Calculated properties

Task: estimate the DFT (r2SCAN) result for intermetallic SrIrAuGa2 (P4/nmm).
Answer: Fermi-level DOS projected onto Sr 4d orbitals (per eV per Sr atom) 0.38, Fermi-level DOS projected onto Ir 5d orbitals (per eV per Ir atom) 0.53, Fermi-level DOS projected onto Au 5d orbitals (per eV per Au atom) 0.11, Fermi-level DOS projected onto Ga 4s orbitals (per eV per Ga atom) 0.084 and Fermi-level DOS projected onto Ga 4p orbitals (per eV per Ga atom) 0.47